Computed values

r2SCAN predicts that Cu17In2 (R-3m, no. 166) has a length of lattice vector a of 8.289 Å and a cell parameter along the c axis of 12.40 Å.